Computed values

Ti2NiSi (P4/mmm) by PBEsol -> single-crystal elastic constant C13 144.9 GPa, single-crystal elastic constant C33 260.7 GPa, single-crystal elastic constant C44 97.74 GPa, ν_H 0.385, polycrystalline P-wave velocity 6.210 km s⁻¹, polycrystalline transverse sound velocity 2.681 km s⁻¹
BeZn2S3 (P3m1) by PBEsol -> single-crystal elastic constant C13 48.96 GPa, single-crystal elastic constant C33 168.5 GPa, single-crystal elastic constant C44 35.77 GPa, ν_H 0.294, polycrystalline P-wave velocity 6.074 km s⁻¹, polycrystalline transverse sound velocity 3.281 km s⁻¹
TiRuIrSn (I-4m2) by PBEsol -> single-crystal elastic constant C13 178.7 GPa, single-crystal elastic constant C33 345.2 GPa, single-crystal elastic constant C44 100.6 GPa, orientationally averaged unscreened plasma frequency 4.473 eV, ω_p (basal plane) 1.964 eV, intraband plasma frequency ω_p (E ∥ c) 7.232 eV
VGa3 (I4/mmm) by PBEsol -> single-crystal elastic constant C13 55.67 GPa, single-crystal elastic constant C33 257.1 GPa, single-crystal elastic constant C44 81.38 GPa, ν_H 0.219, polycrystalline P-wave velocity 5.743 km s⁻¹, polycrystalline transverse sound velocity 3.445 km s⁻¹
YAlIn2N4 (P-42m) by PBEsol -> single-crystal elastic constant C13 122.4 GPa, single-crystal elastic constant C33 165.6 GPa, single-crystal elastic constant C44 71.42 GPa, ν_H 0.349, polycrystalline P-wave velocity 6.000 km s⁻¹, polycrystalline transverse sound velocity 2.893 km s⁻¹
ordered Mg0.5Zn0.5Se (P3m1) by WC -> single-crystal elastic constant C13 36.48 GPa, single-crystal elastic constant C33 90.22 GPa, single-crystal elastic constant C44 13.94 GPa, ν_H 0.353, polycrystalline P-wave velocity 4.310 km s⁻¹, polycrystalline transverse sound velocity 2.054 km s⁻¹
Ti2MoNi (P4/mmm) by PBEsol -> single-crystal elastic constant C13 112.9 GPa, single-crystal elastic constant C33 285.6 GPa, single-crystal elastic constant C44 40.20 GPa, orientationally averaged unscreened plasma frequency 4.509 eV, ω_p (basal plane) 4.756 eV, intraband plasma frequency ω_p (E ∥ c) 3.969 eV
Al5As4Sb (I-4) by PBEsol -> single-crystal elastic constant C13 51.22 GPa, single-crystal elastic constant C33 101.3 GPa, single-crystal elastic constant C44 47.72 GPa, ν_H 0.270, empirically estimated Vickers hardness 5.556 GPa, polycrystalline P-wave velocity 5.520 km s⁻¹
Sc2ZnTiO6 (R-3) by PBEsol -> single-crystal elastic constant C13 82.56 GPa, single-crystal elastic constant C33 223.5 GPa, single-crystal elastic constant C44 61.62 GPa, ν_H 0.311, polycrystalline P-wave velocity 7.363 km s⁻¹, polycrystalline transverse sound velocity 3.853 km s⁻¹
Li2CaOSe (P4/mmm) by PBEsol -> single-crystal elastic constant C13 26.50 GPa, single-crystal elastic constant C33 144.7 GPa, single-crystal elastic constant C44 42.83 GPa, ν_H 0.207, polycrystalline P-wave velocity 6.247 km s⁻¹, polycrystalline transverse sound velocity 3.798 km s⁻¹
LaTeF (P-6m2) by PBEsol -> single-crystal elastic constant C13 39.76 GPa, single-crystal elastic constant C33 123.8 GPa, single-crystal elastic constant C44 42.45 GPa, ν_H 0.274, polycrystalline P-wave velocity 4.399 km s⁻¹, polycrystalline transverse sound velocity 2.453 km s⁻¹
RbScSe2 (P-3m1) by PBEsol -> single-crystal elastic constant C13 21.90 GPa, single-crystal elastic constant C33 93.43 GPa, single-crystal elastic constant C44 22.98 GPa, ν_H 0.256, polycrystalline P-wave velocity 4.129 km s⁻¹, polycrystalline transverse sound velocity 2.366 km s⁻¹
VPtAl2 (P4/mmm) by HSE06 -> single-crystal elastic constant C13 134.4 GPa, single-crystal elastic constant C33 254.5 GPa, single-crystal elastic constant C44 105.3 GPa, ν_H 0.324, polycrystalline P-wave velocity 5.617 km s⁻¹, polycrystalline transverse sound velocity 2.868 km s⁻¹
BaMg2As2O8 (R-3) by PBEsol -> single-crystal elastic constant C13 33.58 GPa, single-crystal elastic constant C33 52.54 GPa, single-crystal elastic constant C44 42.19 GPa, ν_H 0.213, polycrystalline P-wave velocity 5.112 km s⁻¹, polycrystalline transverse sound velocity 3.088 km s⁻¹
Ni2CuIn (P4/mmm) by PBEsol -> single-crystal elastic constant C13 142.2 GPa, single-crystal elastic constant C33 215.0 GPa, single-crystal elastic constant C44 105.9 GPa, orientationally averaged unscreened plasma frequency 4.426 eV, ω_p (basal plane) 3.837 eV, intraband plasma frequency ω_p (E ∥ c) 5.416 eV
KNbTe2 (P63/mmc) by PBEsol -> single-crystal elastic constant C13 26.56 GPa, single-crystal elastic constant C33 95.75 GPa, single-crystal elastic constant C44 30.91 GPa, ν_H 0.235, polycrystalline P-wave velocity 3.887 km s⁻¹, polycrystalline transverse sound velocity 2.288 km s⁻¹
NaZnP (P63/mmc) by PBEsol -> single-crystal elastic constant C13 13.02 GPa, single-crystal elastic constant C33 40.18 GPa, single-crystal elastic constant C44 17.14 GPa, ν_H 0.226, polycrystalline P-wave velocity 5.029 km s⁻¹, polycrystalline transverse sound velocity 2.993 km s⁻¹
SrGaAlSe4 (P4/nbm) by HSE06 -> single-crystal elastic constant C13 15.23 GPa, single-crystal elastic constant C33 93.21 GPa, single-crystal elastic constant C44 18.85 GPa, ν_H 0.242, polycrystalline P-wave velocity 3.616 km s⁻¹, polycrystalline transverse sound velocity 2.109 km s⁻¹
LiIrO2 (R-3m) by PBEsol -> single-crystal elastic constant C13 60.64 GPa, single-crystal elastic constant C33 148.5 GPa, single-crystal elastic constant C44 13.00 GPa, ν_H 0.378
ordered SrGe0.5Si0.5N2 (I-4) by PBEsol -> single-crystal elastic constant C13 93.82 GPa, single-crystal elastic constant C33 125.7 GPa, single-crystal elastic constant C44 83.87 GPa, ν_H 0.278, polycrystalline P-wave velocity 6.503 km s⁻¹, polycrystalline transverse sound velocity 3.606 km s⁻¹
NbRu2Pt (P4/mmm) by HSE06 -> single-crystal elastic constant C13 227.0 GPa, single-crystal elastic constant C33 458.1 GPa, single-crystal elastic constant C44 242.6 GPa, ν_H 0.242, polycrystalline P-wave velocity 6.325 km s⁻¹, polycrystalline transverse sound velocity 3.689 km s⁻¹
LiYSSe (R3m) by PBEsol -> single-crystal elastic constant C13 24.45 GPa, single-crystal elastic constant C33 71.95 GPa, single-crystal elastic constant C44 22.46 GPa, ν_H 0.248, polycrystalline P-wave velocity 4.626 km s⁻¹, polycrystalline transverse sound velocity 2.678 km s⁻¹
NaCd2AlS4 (I-42m) by PBEsol -> single-crystal elastic constant C13 45.66 GPa, single-crystal elastic constant C33 49.01 GPa, single-crystal elastic constant C44 24.53 GPa, ν_H 0.362, polycrystalline P-wave velocity 4.477 km s⁻¹, polycrystalline transverse sound velocity 2.081 km s⁻¹
HfIr2Ga (I4/mmm) by PBEsol -> single-crystal elastic constant C13 188.5 GPa, single-crystal elastic constant C33 356.4 GPa, single-crystal elastic constant C44 105.4 GPa, ν_H 0.326, polycrystalline P-wave velocity 4.618 km s⁻¹, polycrystalline transverse sound velocity 2.347 km s⁻¹